First-principles data

Q: What does r2SCAN on r2SCAN+rVV10 geometries give for intact adsorbed HfCl4 on hydroxylated α-Al2O3(0001) surface with 5.1 terminal and 5.1 bridging OH groups per nm² (coverage 0.73 per nm²) (remark: a bond of the surface opens)?
A: The vacuum level with the adsorbate relative to that of the adsorbate-free surface is 0.10 eV.

Task: estimate the r²SCAN result for a Ga atom (bonded to 4 O; 3.75 Å from the defect) at an O vacancy (charge 0; the missing O was bonded to 3 Ga; nearest metals Ga at 1.5 Å, Ga at 1.6 Å, Ga at 2.1 Å, Ga at 3.3 Å and Ga at 3.4 Å) in amorphous indium gallium oxide with an atomic In:Ga ratio of 1:5 (remark: such values missed their lab check; a learned potential made the glass; the sign means little, as η is near 1).
Answer: C_Q(⁷¹Ga) -23.8 MHz and quadrupolar asymmetry 1

Task: estimate the r²SCAN result for a Ga atom (bonded to 4 O; 3.60 Å from the defect) at an O vacancy holding two H (charge 0; as two H on metals; the missing O was bonded to 2 In, 1 Ga and 1 Zn; nearest metals In at 2.0 Å, Ga at 2.3 Å, Zn at 2.6 Å, In at 2.6 Å and Zn at 3.5 Å) in low-density a-InGaZnO4 model with ρ = 4.75 g·cm⁻³ (remark: such values missed their lab check; a learned potential made the glass; includes a lasting rearrangement of the glass).
Answer: C_Q(⁷¹Ga) -17.9 MHz and quadrupolar asymmetry 0.89

Q: What does r2SCAN ΔSCF on r2SCAN+rVV10 geometries give for a C atom (bonded to 3 H and Si; one of 3 alike) of intact adsorbed SiMe3(OMe) on hydroxylated monoclinic ZrO2(-111), with 4.5 bridging OH per nm² (coverage 0.75 per nm²) (remark: its lab check passed, but had no case like this; a bond of the surface opens)?
A: The C 1s binding energy (referenced to the vacuum level of the adsorbate-free surface, calibrated to one measured line) is 289.55 eV.

Task: estimate the r²SCAN result for a complex of a substitutional Ga impurity at the Al site and a substitutional Ge impurity at the Al site (GaAl–GeAl) in aluminum nitride (charge -1, atom: Ga with 4 N at 1.94 to 1.96 Å, part of the defect).
Answer: ground-state Bader charge of Ga 1.60 e

Task: estimate the rev-vdW-DF2 on r2SCAN+rVV10 geometries result for the reaction Sr-O + H2 → Sr-H + H-O of one molecule with one Sr-O bond in amorphous-phase SrTiO3 (at one 2.55 Å bond picked for a low transition state, with the attacked Sr bonded to 8 O, and the leaving O to 2 Ti and 2 Sr at angles of 99°, 118° and 155° to the bond) (remark: not checked against measurements; a learned potential made the glass; other bonds change too; the search is unsure in glasses with a metal).
Answer: energy of the pre-reaction complex relative to the gas-phase molecule and the bare glass 0.38 eV

Q: What does HSE06 on r2SCAN geometries give for an O atom (bonded to 3 In and 1 Ga; 2.89 Å from the defect) at an O vacancy (charge 0; the missing O was bonded to 2 In and 1 Ga; nearest metals Ga at 1.6 Å, In at 1.9 Å, In at 2.6 Å, Ga at 3.1 Å and In at 3.6 Å) in amorphous indium gallium oxide with an atomic In:Ga ratio of 2:1 (remark: such values missed their lab check; a learned potential made the glass)?
A: The ¹⁷O quadrupole coupling constant (C_Q) is -3.01 MHz.

Task: estimate the DD-RSH-CAM result for Sb on La's site in cubic La2O3 (Ia-3) (on the 8a site with 6 O neighbours at a mean 2.45 Å) (remark: r2SCAN misplaces the host's 4f levels; the host's gap may be too wide).
Answer: (2+/0) transition level above the valence band 3.67 eV, (2+/0) transition level below the conduction band 2.55 eV, (0/2−) transition level above the valence band 4.94 eV and (0/2−) transition level below the conduction band 1.28 eV